Simulation summary

We ran DFT (PBEsol) on Ga7N4P3 (R3m, rhombohedral) and found that its bulk modulus is 119 GPa. We ran DFT (PBEsol) on V(Si)^{×} (site 8 of 8) in SnGe5Si8 (R3m, rhombohedral) (42-atom cell, from the pure elements) (remark: doubtful: a label or description may not fit the structure that was computed) and found that its formation energy is 3.1 eV.